Simulation summary

PBEsol run on tetragonal AuPt2Zn (I-4m2), -1% biaxial strain parallel to (001) finished: frequency of the lowest Γ-point optical mode (negative values denote imaginary frequencies) = 91.45 cm^-1
PBEsol run on orthorhombic Ta2ZnAl (Amm2), +2% biaxial strain parallel to (001) finished: frequency of the lowest Γ-point optical mode (negative values denote imaginary frequencies) = 70.47 cm^-1
r²SCAN run on cubic Ni3Ga (Pm-3m) finished: frequency of the lowest Γ-point optical mode (negative values denote imaginary frequencies) = 183.6 cm^-1
PET-OMat-S (machine-learned potential) run on cubic Ag3Cd (Pm-3m) finished: frequency of the lowest Γ-point optical mode (negative values denote imaginary frequencies) = 95.72 cm^-1
PBEsol run on BaSb2Al2O7 (R32), -1.2% uniaxial strain along [11-20] finished: frequency of the lowest Γ-point optical mode (negative values denote imaginary frequencies) = 43.96 cm^-1, relative permittivity εr (electronic contribution, averaged over directions) = 3.535, polarization-averaged long-wavelength refractive index = 1.880
PBEsol run on rhombohedral NaRhSSe (R3m) finished: frequency of the lowest Γ-point optical mode (negative values denote imaginary frequencies) = 106.0 cm^-1, orientation-averaged phonon thermal conductivity at room temperature = 6.518 W/mK, basal-plane (⊥ c) lattice thermal conductivity at room temperature = 9.015 W/mK, directionally averaged lattice thermal conductivity at room temperature without isotope scattering = 6.594 W/mK
r2SCAN+rVV10 run on trigonal Ti2SSe3 (P-3m1) finished: frequency of the lowest Γ-point optical mode (negative values denote imaginary frequencies) = 43.08 cm^-1
EAM (force field) run on monoclinic MgAgAl4 (C2/m) finished: frequency of the lowest Γ-point optical mode (negative values denote imaginary frequencies) = 75.62 cm^-1